Computed values

SrAuIn$_2$Ge [I4mm, tetragonal] by OFR2 -> energy of formation -0.5 eV/atom
BaAs [P-6m2] by DFT (PBEsol) -> energy of formation -1.0 eV/atom
CaRu$_2$S$_2$O$_4$ [C2, monoclinic] by DFT (PBEsol) (remark: doubtful) -> energy of formation -1.1 eV/atom
Hf$_6$ZnAg$_5$ [Cmm2, orthorhombic] by N12 -> energy of formation -0.1 eV/atom
SiGe$_3$S$_4$Se$_4$ [P1, triclinic] by r2SCAN+D3(BJ)-ATM (remark: doubtful: it includes the strain energy of another functional's geometry) -> energy of formation -0.4 eV/atom
ScNbSe$_4$ [C2/m, monoclinic] by optB88-vdW (remark: doubtful: it includes the strain energy of another functional's geometry) -> energy of formation -1.0 eV/atom
In$_4$GeSb$_2$S [I-42m, tetragonal] by PBEsol+D3(BJ) -> energy of formation -0.1 eV/atom
RbLiMgO$_2$ [C2/m, monoclinic] by MACE-MPA-0 (machine-learned potential) -> energy of formation -2.0 eV/atom
AcAgOS [P4/nmm, tetragonal] by r2SCAN meta-GGA -> energy of formation -2.2 eV/atom
BaCdBO3F [P-6] by DFT-LDA -> energy of formation -2.9 eV/atom
Ca$_3$Sc$_2$O$_7$ [I4/mmm, tetragonal] by DFT (PBEsol) -> energy of formation -2.8 eV/atom
Sc$_2$In$_3$AlN$_6$ [Cmmm, orthorhombic] by SCAN (remark: doubtful: it includes the strain energy of another functional's geometry) -> energy of formation -0.8 eV/atom
TaRu$_2$ [P6$_3$/mmc, hexagonal] by r2SCAN meta-GGA -> energy of formation -0.2 eV/atom
Al$_2$B$_3$As$_3$Sb$_2$ [Imm2, orthorhombic] by r2SCAN+D4 (remark: doubtful: it includes the strain energy of another functional's geometry) -> energy of formation 0.1 eV/atom
Sn$_3$SiGe [R3m, rhombohedral] by PET-OMAD-S (machine-learned potential) -> energy of formation 0.1 eV/atom
W$_2$Co [Cmmm, orthorhombic] by vdW-DF-cx (remark: doubtful: it includes the strain energy of another functional's geometry) -> energy of formation 0.2 eV/atom
Bi$_2$Se$_2$Te [Immm, orthorhombic] by DFT (PBEsol) -> energy of formation -0.2 eV/atom; vs experimental value: Bi2Se2Te (R-3m): formation enthalpy -128 kJ/mol
TaTi$_2$Mo$_3$Al$_2$ [C2, monoclinic] by DFT (PBEsol) -> energy of formation -0.2 eV/atom
LiFeZr₂O₆ [R3] by HSE06 hybrid DFT -> energy of formation -2.8 eV/atom
scandium vanadate (ScVO$_4$) [P2/c, monoclinic] by DFT-LDA -> energy of formation -3.2 eV/atom
Cd$_2$Zn$_3$O$_5$ [R3m, rhombohedral] by rVV10 (remark: doubtful: it includes the strain energy of another functional's geometry) -> energy of formation -1.4 eV/atom
CsRbN3I [P4212] by HSE06 hybrid DFT -> energy of formation -0.6 eV/atom
NbRhCo2Ni2 [Imm2] by HSE06 hybrid DFT (remark: doubtful: the run may have ended in a false, metastable or unconverged electronic or spin state) -> energy of formation -0.3 eV/atom
Cd2Mg2S3Se [Pmm2] by DFT (PBEsol) -> energy of formation -1.0 eV/atom